Computed values

compound & symmetry & system & method & result \\
\hline
MgTe₄Zn₃ & P-43m & - & DFT (r2SCAN) & shear modulus 21 GPa; Young's modulus of elasticity 54 GPa \\
Ag₂CaS₂ & I4₁/amd & - & hybrid DFT (HSE06) & calculated band-gap energy 2.57 eV \\
MgP₂Sn & I-42d & temperature: 900, carriers: electrons, doping: 19 & DFT (r2SCAN) & longitudinal elastic constant supplied to AMSET 102 GPa \\
AlCa₂N₄P & P2₁/m & - & hybrid DFT (HSE06) & formation enthalpy -1.18 eV per atom \\
CaHf₄Se₈ & R-3m & (0001) surface & DFT (r2SCAN) & vacuum work function 2.68 eV \\
N₄TiZr₃ & Cmmm & (010) surface & DFT (r2SCAN) & specific surface energy 1.55 J m⁻² \\
Ni4Be3Si & R-3m & (01-18) surface, no spin & DFT (r2SCAN) & vacuum work function 5.10 eV \\
Fe4Al3Si & I4/mmm & - & DFT (r2SCAN) & shear modulus 80 GPa; Young's modulus of elasticity 191 GPa \\
Ga₂Yb & P6₃/mmc & - & r2SCAN, harmonic & min. optical phonon freq. at Γ (DFT-r2SCAN, neg. if imag.) 91 cm-1; highest Γ-point phonon frequency without LO-TO splitting (r2SCAN) 213 cm-1; minimum r2SCAN phonon frequency at cell-doubling zone-boundary points (negative if imaginary) 54 cm-1; phonon ω_min (r2SCAN, negative if imaginary, else 0) 0 cm-1; maximum phonon frequency (r2SCAN) 217 cm-1; average phonon frequency (r2SCAN) 128 cm-1 \\
Au₁₃Cu₃ & Amm2 & - & DFT (r2SCAN) & mass density 17.28 g/cm³; signed distance to the hull of all other phases (positive above) 19 meV per atom; cohesive energy Ec 3.52 eV per atom; Fermi-level density of states 0.27 per eV per atom \\
orthorhombic BaCl2 & Pnma & (011) surface & r2SCAN+rVV10 & specific surface energy 0.41 J m⁻² \\
Ba4GeP4 & P-43n & - & hybrid DFT (HSE06) & calculated minimum direct energy gap 1.68 eV; calculated band-gap energy (incl. SOC) 1.65 eV \\